Calculated properties

[r2SCAN+D3(BJ)] orthorhombic SiSe2, +3% equibiaxial strain in (100): strain normal to the (100) plane = -1.991 %
[DFT (PBE)] HfIr3Rh3As4 [Amm2], +2% biaxial strain in the (100) plane: strain normal to the (100) plane = -2.684 %